DFT results

| crystal | case | method | remark | result |
|---|---|---|---|---|
| pristine Mo(110) | reaction Hf(NMe2)4 → C8H23HfN4* + H* (by C-H scission; Hf(NMe2)4 = tetrakis(dimethylamido)hafnium) at a full inhibitor layer of aniline (bound by aniline → C6H6N* + ½ H2; 2.6 per nm²), 1.54 nm² supercell | r2SCAN+rVV10 | not checked against measurements; a product has no bond to the surface, and might desorb | reaction energy (from the separated reactants to the adsorbed products) 0.12 eV |
| reaction Ru(acac)3* + H* → Ru(acac)2* + Hacac* on Ru(10-15) | Hacac: acetylacetone (enol), acac: acetylacetonate | rev-vdW-DF2 | this method puts whole depositions too far uphill | reaction energy (each species adsorbed separately) -1.03 eV |